Calculated properties

compound & symmetry & functional & result \\
\hline
ClFeH$_{2}$O$_{2}$ & P$\bar{4}$2$_{1}$m & r2SCAN & largest altermagnetic splitting 0.27 eV; mean altermagnetic splitting 0.036 eV; lead of the best altermagnetic order over the best other 2.2 meV per magnetic atom \\
Cr$_{2}$MnO$_{8}$ & P$\bar{1}$ & r2SCAN+U & density 3.19 g/cm³; energy above competing phases 47 meV/atom \\